Simulation summary

YFeC in P42/mmc
functional: r2SCAN meta-GGA
band center ε_3d − EF of occupied Fe states: -2.05 eV
band center ε_2p − EF of occupied C states: -2.70 eV

NiPd9Cu2 in P4/mmm, tetragonal
functional: r2SCAN meta-GGA
band center ε_3d − EF of occupied Ni states: -2.36 eV
band center ε_4d − EF of occupied Pd states: -2.72 eV
band center ε_3d − EF of occupied Cu states: -2.08 eV